Crystal	Space group	Theory	Result
monoclinic Bi<sub>2</sub>Sn<sub>6</sub>Ba	#12	r2SCAN+rVV10	density of states at the Fermi energy including spin-orbit interaction 0.30 per eV per atom
CrTa2Se4	C2/m	r²SCAN	density of states at the Fermi energy including spin-orbit interaction 0.30 per eV per atom
tetragonal PtTa<sub>14</sub>	#136	r²SCAN	density of states at the Fermi energy including spin-orbit interaction 0.70 per eV per atom; cohesive energy E<sub>c</sub> including the spin-orbit interaction 7.50 eV per atom
orthorhombic GaSc<sub>2</sub>Te	#63	r²SCAN	density of states at the Fermi energy including spin-orbit interaction 0.69 per eV per atom
rhombohedral PtRh<sub>2</sub>Y<sub>4</sub>	#166	r²SCAN	density of states at the Fermi energy including spin-orbit interaction 0.48 per eV per atom; cohesive energy E<sub>c</sub> including the spin-orbit interaction 5.45 eV per atom
BaAu2Zn2	I4/mmm	r²SCAN	density of states at the Fermi energy including spin-orbit interaction 0.42 per eV per atom
tetragonal ZnTi<sub>10</sub>Sb<sub>5</sub>	#97	r²SCAN	density of states at the Fermi energy including spin-orbit interaction 0.82 per eV per atom
tetragonal ordered IrGa<sub>0.75</sub>Al<sub>0.25</sub>	#123	r²SCAN	density of states at the Fermi energy including spin-orbit interaction 0.24 per eV per atom